Computed values

ditungsten trinitride (W2N3) (P63/mmc); rVV10; computed VBM–CBM gap: 0.00 eV
CsK2Br3 (I4/mmm); AM05; computed VBM–CBM gap: 4.34 eV